1. ZrCo4Sn (space group F-43m): r2SCAN interband ε2 (3 eV) 17, interband ε2 (5 eV) 9.2